{"compound": "a 5-atom Pd cluster on bare TiC(100)", "system": "lowest flat-lying form", "method": "r2SCAN+rVV10", "shortest Pd-Pd distance within the cluster [Å]": 2.74, "shortest distance to a surface C atom [Å]": 1.97, "net Bader charge on the cluster [e]": -0.91, "net Hirshfeld spin moment on the cluster [μB]": 0.0, "adhesion energy against the free cluster frozen in this shape (positive if bound) [eV]": 13.13}